DFT results

r²SCAN+rVV10 run on Cu2InGaTe4 (space group I-4), (110) surface, ending in CuInTe2 over Te, from the bulk band edges finished: ionization energy = 4.78 eV